Simulation summary

compound; method; remark; electron barrier [eV]; hole barrier [eV]
Fm3̄m platinum(100) on a Fm3̄m ceria(111) substrate; r2SCAN+rVV10 with HSE06 band edges; this method failed a lab check: a barrier's change between two metals on one substrate; 0.785; 2.69